DFT results

Task: estimate the r2SCAN+SOC result for the (100) surface of Ta3Mo (Pmma) (6.9 Å film) (remark: doubtful: it includes the strain energy of another functional's geometry).
Answer: surface energy 2.78 J m-2

Task: estimate the r2SCAN meta-GGA result for CoNbHfSi₂ (C2/m, #12).
Answer: average bond length from Hf to its 16 closest atoms 2.950 Å